[DFT (r2SCAN)] YRu2IrC (P4/mmm): elastic constant C11 = 436 GPa, elastic constant C12 = 131 GPa, elastic constant C13 = 138 GPa, elastic constant C33 = 483 GPa, elastic constant C44 = 125 GPa, elastic constant C66 = 127 GPa
[DFT (r2SCAN)] BaNi4P2 (R-3m, #166): volume-normalized absorption cross section of a small nanosphere in water (400–700 nm) = 25 μm²/μm³, volume-normalized absorption cross section of a small nanosphere in water (700–1350 nm) = 6.6 μm²/μm³
[DFT (r2SCAN)] IrAgIn4 (I4/mcm): Vzz at the Ag nucleus = -11.6 ×10²¹ V/m², EFG asymmetry (Ag) = 0.00, Vzz at the In nucleus = 13.1 ×10²¹ V/m², EFG asymmetry (In) = 0.93, In quadrupolar coupling constant CQ (absolute value) = 245 MHz, max. NQR freq. (In) = 37.7 MHz
[DFT (r2SCAN)] Y4RhSe3 (Cmmm, #65): cell volume per atom = 24 Å³ per atom
[DFT (r2SCAN)] Zr12RhIn3 (P4/mmm, #123): formation energy = -0.3 eV atom⁻¹
[DFT (r2SCAN)] BaCaAl4 (P-3m1, #164): ħω_p = 4.10 eV, √⟨v_F²⟩ = 5.50 ×10⁵ m/s, product of resistivity and mean free path = 17.3 ×10⁻¹⁶ Ω m², ωp,min = 3.35 eV, ħω_p (max) = 4.43 eV, resistivity scaling figure of merit ρλ for the best axis = 15.1 ×10⁻¹⁶ Ω m²
[r2SCAN+U+rVV10] CsRbNiCl4 (P2_1/m, #11): Ni–Cl nearest-neighbor distance = 2.25 Å, Rb–Cl nearest-neighbor distance = 3.29 Å, Cs–Cl nearest-neighbor distance = 3.49 Å
[DFT (r2SCAN)] BiCd2O2(PO4) (Cmc21): electron effective mass m* = 1.00 m₀
[r2SCAN+U] CoSO4·H2O (C2/c, #15): average cobalt spin moment with its induced spin polarisation included = 3 Bohr magnetons
[hybrid DFT (HSE06)] U2NpO6 (P-3m1): largest absolute integrated magnetization in any Np atomic sphere = 2.71 Bohr magnetons, largest absolute integrated magnetization in any U atomic sphere = 1.72 Bohr magnetons
[DFT (r2SCAN)] Pt9AgGa2 (P4/mmm, #123): lightness (L*) = 84, CIELAB a* = -3, CIELAB b* = 3, CIELAB chroma C* = 4
[DFT (r2SCAN)] TiRu4Al3 (I4/mmm, #139): Ru quadrupolar coupling constant CQ (absolute value) = 11.1 MHz, max. NQR freq. (Ru) = 3.28 MHz
[DFT (r2SCAN)] Ag4Au5Zn (P4/mmm): resistivity–mean free path product along the worst axis = 12.3 ×10⁻¹⁶ Ω m²
[DFT (r2SCAN)] CaSeO3 (Pnma, #62): energy spacing of the two uppermost valence bands = 0.00 eV
[DFT (r2SCAN)] MgAgAu2 (I-4m2, #119): calculated bandgap = 0.0 eV
[r2SCAN+rVV10 shifted to the HSE06 gap] C10H22O4SeSn2 (P-1): refractive index at 24° from [001] at a wavelength of 589 nm = 1.69, index of refraction at 29° to the a-axis for a wavelength of 589 nm = 1.71, n (λ = 589 nm, E at 48° to b) = 1.73
[hybrid DFT (HSE06)] Rb2CuHgCl6 (I4/mmm, #139): calculated smallest valence-to-conduction band separation at the same k-point = 2.19 eV, bandgap calculated with spin–orbit coupling (SOC) = 2.13 eV
[DFT (r2SCAN)] Sr2Pt4Zn5 (Fmmm): calculated bandgap = 0.0 eV
[DFT (r2SCAN)] MgAg3Au2 (R32, #155) (remark: metallic, and in good metals electrons carry most of the heat): bulk-to-shear modulus ratio = 3.57, longitudinal elastic wave velocity (vl) = 3.56 km s⁻¹, S-wave velocity VS = 1.61 km s⁻¹, average speed of sound = 1.81 km s⁻¹, characteristic Debye temperature Θ = 208 K, minimum phonon thermal conductivity = 0.56 W/(m·K)
[hybrid DFT (HSE06)] Mg2Mn3ScS8 (C2/m, #12): calculated smallest valence-to-conduction band separation at the same k-point = 0.21 eV
[DFT (r2SCAN)] YIrCu4 (F-43m): ε″ (interband, 0.5 eV) = 83, ε″ (interband, 0.75 eV) = 43, ε″ (interband, 1 eV) = 16, ε″ (interband, 1.25 eV) = 27, ε″ (interband, 1.5 eV) = 55, ε″ (interband, 2 eV) = 17
[DFT (r2SCAN)] Ca3MgAl3Ge2 (P-62m): Vzz at the Ca nucleus = 1.31 ×10²¹ V/m², EFG asymmetry (Ca) = 0.04, Ca quadrupolar coupling constant CQ (absolute value) = 1.30 MHz, max. NQR freq. (Ca) = 0.278 MHz, Vzz at the Mg nucleus = -0.49 ×10²¹ V/m², EFG asymmetry (Mg) = 0.00
[DFT (r2SCAN)] Hf6ZnSb2 (P-62m, #189): resistivity–mean free path product along the worst axis = 68.0 ×10⁻¹⁶ Ω m²
[DFT (r2SCAN)] CaMgPt2P2 (Pmc2_1, #26): shear modulus G = 40.7 GPa, elastic modulus (E) = 109 GPa, Poisson's coefficient ν = 0.34, crystallographic density Dx = 7.82 g/cm³, bulk modulus −V(∂P/∂V) = 98.8 GPa, universal anisotropy factor AU = 7.3